Computed values

Q: What does binary-encounter-Bethe (BEB) theory on Hartree-Fock orbitals with an ωB97M-V threshold give for gaseous Ga(NH2)2 (name: diamidogallium) (remark: this method missed its lab check)?
A: The peak total electron-impact ionisation cross-section is 8.17 Å².

Q: What does binary-encounter-Bethe (BEB) theory on G0W0 levels//ωB97X-D3(BJ) give for gaseous MgH2 (name: magnesium dihydride) (remark: this method missed its lab check)?
A: The peak total electron-impact ionisation cross-section is 4.45 Å².

Q: What does binary-encounter-Bethe (BEB) theory on G0W0 levels//ωB97X-D3(BJ) give for gaseous MoO2Cl(NMe2) (name: chloro(dimethylamido)dioxomolybdenum) (remark: not checked against measurements)?
A: The peak total electron-impact ionisation cross-section is 18.7 Å² and the incident electron energy at maximum ionization cross section is 81 eV.

Task: estimate the binary-encounter-Bethe (BEB) theory on Hartree-Fock orbitals with an ωB97M-V threshold result for gaseous Y(OAc)3 (name: tris(acetato)yttrium) (remark: not checked against measurements).
Answer: peak total electron-impact ionisation cross-section 23.7 Å² and incident electron energy at maximum ionization cross section 92 eV

Task: estimate the binary-encounter-Bethe (BEB) theory on G0W0 levels//ωB97X-D3(BJ) result for gaseous ScCl2(NEt2) (name: dichloro(diethylamido)scandium) (remark: not checked against measurements).
Answer: peak total electron-impact ionisation cross-section 24.5 Å² and incident electron energy at maximum ionization cross section 72 eV

Task: estimate the binary-encounter-Bethe (BEB) theory on G0W0 levels//ωB97X-D3(BJ) result for gaseous NbCl2 (name: niobium dichloride) (remark: not checked against measurements).
Answer: peak total electron-impact ionisation cross-section 12.4 Å² and incident electron energy at maximum ionization cross section 66 eV

Task: estimate the binary-encounter-Bethe (BEB) theory on G0W0 levels//ωB97X-D3(BJ) result for gaseous IrCp2 (name: bis(cyclopentadienyl)iridium) (remark: not checked against measurements).
Answer: peak total electron-impact ionisation cross-section 34.4 Å² and incident electron energy at maximum ionization cross section 68 eV

Task: estimate the binary-encounter-Bethe (BEB) theory on Hartree-Fock orbitals with an ωB97M-V threshold result for gaseous SH(OMe) (name: hydrido(methoxo)sulfur) (remark: this method missed its lab check).
Answer: peak total electron-impact ionisation cross-section 7.96 Å²

Q: What does binary-encounter-Bethe (BEB) theory on G0W0 levels//ωB97X-D3(BJ) give for gaseous RhCp(chd) (name: (1,3-cyclohexadiene)(cyclopentadienyl)rhodium) (remark: not checked against measurements)?
A: The peak total electron-impact ionisation cross-section is 36.0 Å² and the incident electron energy at maximum ionization cross section is 71 eV.

Task: estimate the binary-encounter-Bethe (BEB) theory on G0W0 levels//ωB97X-D3(BJ) result for gaseous SbPhCl2 (name: dichloro(phenyl)antimony) (remark: this method missed its lab check).
Answer: peak total electron-impact ionisation cross-section 25.2 Å²

Q: What does binary-encounter-Bethe (BEB) theory on Hartree-Fock orbitals with an ωB97M-V threshold give for gaseous Te(SiMe3) (name: (trimethylsilyl)tellurium) (remark: this method missed its lab check)?
A: The peak total electron-impact ionisation cross-section is 17.2 Å².

Q: What does binary-encounter-Bethe (BEB) theory on G0W0 levels//ωB97X-D3(BJ) give for gaseous SbS (name: antimony monosulfide) (remark: this method missed its lab check)?
A: The peak total electron-impact ionisation cross-section is 9.49 Å².

Q: What does binary-encounter-Bethe (BEB) theory on G0W0 levels//ωB97X-D3(BJ) give for gaseous Ru(PhEt)(C4H6) (name: (butadiene)(ethylbenzene)ruthenium) (remark: not checked against measurements)?
A: The peak total electron-impact ionisation cross-section is 39.7 Å² and the incident electron energy at maximum ionization cross section is 70 eV.

Task: estimate the binary-encounter-Bethe (BEB) theory on G0W0 levels//ωB97X-D3(BJ) result for gaseous SiCl (name: chlorosilylidyne radical) (remark: this method missed its lab check).
Answer: peak total electron-impact ionisation cross-section 7.49 Å²

Q: What does binary-encounter-Bethe (BEB) theory on Hartree-Fock orbitals with an ωB97M-V threshold give for gaseous ClO3 (name: chlorine trioxide) (remark: this method missed its lab check)?
A: The peak total electron-impact ionisation cross-section is 5.81 Å².

Q: What does binary-encounter-Bethe (BEB) theory on Hartree-Fock orbitals with an ωB97M-V threshold give for gaseous AlMe2(OiPr) (name: isopropoxodimethylaluminium (DMAI)) (remark: this method missed its lab check)?
A: The peak total electron-impact ionisation cross-section is 18.1 Å².

Task: estimate the binary-encounter-Bethe (BEB) theory on G0W0 levels//ωB97X-D3(BJ) result for gaseous Ga(OiPr) (name: isopropoxogallium) (remark: this method missed its lab check).
Answer: peak total electron-impact ionisation cross-section 13.8 Å²

Q: What does binary-encounter-Bethe (BEB) theory on G0W0 levels//ωB97X-D3(BJ) give for gaseous GeH3(NiPr2) (name: (diisopropylamino)germane) (remark: this method missed its lab check)?
A: The peak total electron-impact ionisation cross-section is 24.9 Å².

Q: What does binary-encounter-Bethe (BEB) theory on Hartree-Fock orbitals with an ωB97M-V threshold give for gaseous Cr(CO)4(CNMe) (name: tetracarbonyl(methyl isocyanide)chromium) (remark: not checked against measurements; its ionization threshold is unsure)?
A: The peak total electron-impact ionisation cross-section is 20.6 Å² and the incident electron energy at maximum ionization cross section is 92 eV.

Q: What does binary-encounter-Bethe (BEB) theory on G0W0 levels//ωB97X-D3(BJ) give for gaseous H2NCH2CH2NH2 (name: ethylenediamine) (remark: this method missed its lab check)?
A: The peak total electron-impact ionisation cross-section is 11.4 Å².

Task: estimate the binary-encounter-Bethe (BEB) theory on G0W0 levels//ωB97X-D3(BJ) result for gaseous Ge(CH2SiMe3)Cl3 (name: trichloro(trimethylsilylmethyl)germane) (remark: this method missed its lab check).
Answer: peak total electron-impact ionisation cross-section 28.9 Å²

Q: What does binary-encounter-Bethe (BEB) theory on G0W0 levels//ωB97X-D3(BJ) give for gaseous PH2(NiPr2) (name: (diisopropylamino)phosphine) (remark: this method missed its lab check)?
A: The peak total electron-impact ionisation cross-section is 24.6 Å².

Q: What does binary-encounter-Bethe (BEB) theory on G0W0 levels//ωB97X-D3(BJ) give for gaseous Ag(Me-amd) (name: (N,N'-dimethylacetamidinato)silver) (remark: not checked against measurements)?
A: The peak total electron-impact ionisation cross-section is 23.4 Å² and the incident electron energy at maximum ionization cross section is 75 eV.

Task: estimate the binary-encounter-Bethe (BEB) theory on G0W0 levels//ωB97X-D3(BJ) result for gaseous Cr(acac) (name: (acetylacetonato)chromium) (remark: not checked against measurements).
Answer: peak total electron-impact ionisation cross-section 21.4 Å² and incident electron energy at maximum ionization cross section 80 eV

Task: estimate the binary-encounter-Bethe (BEB) theory on G0W0 levels//ωB97X-D3(BJ) result for gaseous BMe2(OMe) (name: methoxydimethylborane) (remark: this method missed its lab check).
Answer: peak total electron-impact ionisation cross-section 13.0 Å²

Q: What does binary-encounter-Bethe (BEB) theory on Hartree-Fock orbitals with an ωB97M-V threshold give for gaseous SiF3(hfac) (name: trifluoro(hexafluoroacetylacetonato)silane) (remark: this method missed its lab check)?
A: The peak total electron-impact ionisation cross-section is 18.8 Å².

Task: estimate the binary-encounter-Bethe (BEB) theory on G0W0 levels//ωB97X-D3(BJ) result for gaseous InH3(CO) (name: carbonyltrihydridoindium) (remark: this method missed its lab check).
Answer: peak total electron-impact ionisation cross-section 8.48 Å²

Task: estimate the binary-encounter-Bethe (BEB) theory on Hartree-Fock orbitals with an ωB97M-V threshold result for gaseous BMe3(thf) (name: trimethyl(tetrahydrofuran)boron) (remark: this method missed its lab check).
Answer: peak total electron-impact ionisation cross-section 22.2 Å²

Q: What does binary-encounter-Bethe (BEB) theory on Hartree-Fock orbitals with an ωB97M-V threshold give for gaseous GeH2I (name: iodogermyl radical) (remark: this method missed its lab check)?
A: The peak total electron-impact ionisation cross-section is 9.84 Å².

Task: estimate the binary-encounter-Bethe (BEB) theory on G0W0 levels//ωB97X-D3(BJ) result for gaseous SnF2(OH) (name: difluoro(hydroxo)tin) (remark: this method missed its lab check).
Answer: peak total electron-impact ionisation cross-section 7.72 Å²

Task: estimate the binary-encounter-Bethe (BEB) theory on G0W0 levels//ωB97X-D3(BJ) result for gaseous SiF2Cl2 (name: dichlorodifluorosilane) (remark: this method missed its lab check).
Answer: peak total electron-impact ionisation cross-section 10.4 Å²

Task: estimate the binary-encounter-Bethe (BEB) theory on G0W0 levels//ωB97X-D3(BJ) result for gaseous n-C4H10 (name: butane) (remark: this method missed its lab check).
Answer: peak total electron-impact ionisation cross-section 12.1 Å²